First-principles data

r²SCAN predicts that the vacancy-bismuth pair (v_Ge–Bi_Ge) in Ge has a binding energy (positive if they attract) (Bi_Ge(+1) + v_Ge(-2) → Bi_Ge–v_Ge(-1)) of 1.65 eV and a binding energy (positive if they attract) (Bi_Ge(+1) + v_Ge(-3) → Bi_Ge–v_Ge(-2)) of 1.86 eV.